DFT results

CaLa₂O₄ (Cmce) was studied in DFT-HSE06, where its formation energy equals -3.21 eV/atom.

As₄Fe₄LaRb (P4/mmm) was studied in DFT-r2SCAN, where its formation energy equals -0.56 eV/atom.